P42/nmc tetragonal ZrO2, Zn on 6.25% of cation sites, compensating O vacancies on 3.12% of O sites (stress-free, Zr30Zn2O62 SQS supercell, one configuration) was studied in DFT (LDA) (remark: the same calculation in r2SCAN+rVV10 missed its lab check), where its mean static permittivity (at fixed strain) equals 37.9, its lowest principal static permittivity (at fixed strain) equals 22.0, its middle principal static permittivity (at fixed strain) equals 43.4 and its highest principal static permittivity (at fixed strain) equals 48.3. Within DFT-r2SCAN, Hf0.5Zr0.5O2:Co (Pca2₁, 6.25% cation-site substitution, 3.12% of O sites vacant for charge balance) (stress-free, Hf15Zr15Co2O62 SQS supercell, one configuration) is found to have a mean static permittivity (at fixed strain) of 23.6, a static permittivity along the long axis a (at fixed strain) of 20.4, a static permittivity along b (at fixed strain) of 24.7 and a static permittivity along the polar axis c (at fixed strain) of 25.7.